At the r²SCAN level, a neutral niobium antisite on the aluminum site in AlCNb$_{2}$ MAX phase (periodic cell with 32 atoms) shows a density of states within about 0.4 eV of the Fermi level of 0.394 states/eV per atom.